an O vacancy with added N near the interface of amorphous HfO2 on amorphous SiO2, 0.8 Å into the amorphous SiO2 from interface 1; r2SCAN meta-GGA (remark: one site in one model; the same calculation in HSE06 missed its lab check); transition level above valence band of amorphous HfO2 (0/-1): 1.04 eV
P on Si's site with added H near the interface of nitrided SiO2 on the polar faces of 4H-SiC, depth 5.8 Å into 4H-SiC measured from interface 1, the (0001) Si face of 4H-SiC facing nitrided SiO2; HSE06 hybrid DFT (remark: one site in one model; a metastable level; the passivant doesn't stay bonded at the defect; this method missed its lab check); transition level above valence band of 4H-SiC (+2/+1): 1.62 eV
otherwise clean Si0.75Ge0.25(001)-2×1, band of the Si-H stretch of SiH bonded to Ge and two Si (one mode per cell) at the reacting site before the step H* + H* → H2(g) (at the two atoms of one dimer (Si-H and Si-H)), A_cell = 2.4 nm²; DFT (PBEsol) (remark: not checked against measurements; rough, from few k-points); infrared intensity (per cell, summed over both in-plane directions): 16 km/mol
first transition state in the aqueous cleavage of the Ta-N bond of TaO(OH)2-NHTaO(OH)2 (a cluster model of the oxidised surface of a nitride of Ta) by HF2⁻, 3 further explicit waters, etchant at 1 mol/L, a path on which the metal first binds the new group; at this point: Ta-F forms; ωB97M-V/SMD//B3LYP-D4; Ta-N Wiberg bond order (bond to the leaving group): 0.51; intrinsic atomic orbital charge on the central Ta: 1.92 e; intrinsic atomic orbital charge on the leaving N: -0.97 e; Ta-F Wiberg bond order (forming bond): 0.05
reaction MoHCp(CO)3* → MoH(cyclo[CCHCHCHCH])(CO)3* + H* on Mo(110) precovered with 9.1 CO per nm², lateral cell area: 1.75 nm²; rev-vdW-DF2 (remark: this method missed its lab check on clean surfaces' barriers; the barrier may be too high, as the path starts above the reactants' lowest state; a lower path, on which other bonds change too, may exist; any barrier to entering the layer is left out); energy of the transition state relative to the gas-phase reactant: -1.29 eV
one additional Cl atom incorporated in an amorphous Ru37Ta37N26 matrix, in one cell, at the most stable site, with nearby atoms N 2.64, Ta 2.64, Ta 2.66, Ta 2.69, N 2.77, Ta 2.82, N 2.88, N 2.89, N 2.90, Ta 2.92, Ta 3.36 Å away; r2SCAN meta-GGA (remark: a learned potential made the glass); Bader charge of Cl: -0.71 e; rough partial volume of Cl: 4.4 Å³; largest displacement of a host atom (one of N): 0.28 Å
m-zirconia, Ga–Nb defect pair (Ga(Zr)–Nb(Zr)), charge +1, spin 1/2, about C1 symmetry, nucleus: O with 3 Zr at 2.04 to 2.20 Å, 2.73 Å from the atom with the most spin; r2SCAN on HSE06 geometries (remark: a lower, rearranged state exists); net spin on the atom (in its Voronoi cell): 0.067 electrons
clean (111) surface of rhodium, Cl atom (in Cl4W; bonded to W) of the adsorbed product of the step WCl5 → WCl4* + Cl*, coverage 1.01 × 10¹⁴ cm⁻²; r2SCAN ΔSCF on r2SCAN+rVV10 geometries (remark: not checked against measurements; the product may have lower forms); core-level Cl 2p3/2 binding-energy shift (relative to Cl bonded to H in gaseous HCl, after adding the adsorbate-free surface's work function): -4.03 eV; initial-state part of the Cl 2p3/2 shift (relative to Cl bonded to H in gaseous HCl, after adding the adsorbate-free surface's work function): 0.03 eV; final-state (screening) part of the Cl 2p3/2 shift (relative to Cl bonded to H in gaseous HCl, after adding the adsorbate-free surface's work function): -4.06 eV
the reaction SiH3Cl* → SiH2Cl* + H* on Ni/Si-terminated NiSi(111) precovered with 1.3 iPr-amd per nm², 1.54 nm² cell, iPr-amd: N,N'-diisopropylacetamidinate; rev-vdW-DF2 (remark: this method missed its lab check on clean surfaces' barriers; getting through the layer probably has a higher barrier; no saddle, as the path falls straight to the products); energy of the proposed path's top above the separately adsorbed products: 1.18 eV; energy of the proposed path's top relative to the gas-phase reactant: -0.31 eV
wurtzite AlN co-doped with B (8.33% of cation sites) and Gd (8.33% of cation sites), zero stress, one Al40B4Gd4N48 SQS supercell, coherent switching path through the planar layered-hexagonal structure; r2SCAN meta-GGA (remark: the same calculation in r2SCAN+rVV10 missed its lab check; real films switch at far lower fields); intrinsic coercive field from the path's steepest slope (forward): 31.7 MV/cm; intrinsic coercive field from the path's steepest slope (backward): 34.4 MV/cm
sinoite (disilicon dinitride oxide), O on the N site (O(N)), spin magnetic moments of 1 and 0 μB in charge states -2 and -3, respectively; HISS (remark: one charge is never the lowest (negative U); one vibration describes it poorly; such barriers missed their lab check, and real ones can be far lower); classical capture barrier from the configuration-coordinate curves (electron capture at charge -2): 0.16 eV; Marcus capture barrier (electron capture at charge -2): 0.11 eV
clean (111) surface of copper, Cl atom (in Cl4Ta; bonded to Ta, and to Cu of the surface; one of 3 alike) of the adsorbed product of the step TaCl5 → TaCl4* + Cl*, coverage 1.14 × 10¹⁴ cm⁻²; PBEsol ΔSCF on r2SCAN+rVV10 geometries (remark: its lab check passed, but had no case like this; the product may have lower forms); core-level Cl 2p3/2 binding energy (from the Fermi level, calibrated to one measured line): 198.69 eV
orthorhombic antipolar polymorph of Hf0.5Zr0.5O2 with Pbca symmetry, on a (101) polar-phase template at -1% epitaxial strain, in its own energetically favored orientation, one Hf16Zr16O64 quasirandom configuration; HSE06 on r2SCAN+rVV10 geometries (remark: not checked against measurements); calculated band gap: 5.69 eV
wurtzite cadmium sulfide (P63mc), K-for-Cd substitution (K(Cd)); r2SCAN+rVV10; Bader charge of the K atom (defect charge +1): 0.78 e; Bader charge of the K atom (defect charge -1): 0.79 e
alpha-quartz silica, Hf–Cu defect pair (Hf(Si)–Cu(i)), charge 0, spin 1/2, about C1 symmetry, nucleus: O with 2 Si at 1.63 to 1.64 Å and 1 Cu at 2.17 Å, 2.17 Å from the atom with the most spin; HSE06 hybrid DFT (remark: this charge is never the stable one); isotropic ¹⁷O hyperfine coupling a: -25.4 MHz; axial ¹⁷O hyperfine coupling b (A∥ = a + 2b): -2.09 MHz; quadrupole coupling eQVzz/h of ¹⁷O: -5.15 MHz; field-gradient asymmetry η: 0.59; net spin on the atom (in its Voronoi cell): 0.019 electrons; net s spin on the atom (in its PAW sphere): 0.003 electrons
β-PbF2(111), reaction PbCl2* → Pb vacancy + PbCl2(g) at a top Pb atom (originally bonded to 7 F), 1.35 nm² cell; ωB97M-V//r2SCAN+rVV10 (remark: not checked against measurements; may include a rearrangement of the surface; the vacancy's form may be peculiar to r2SCAN+rVV10); desorption energy of the etch product: 2.78 eV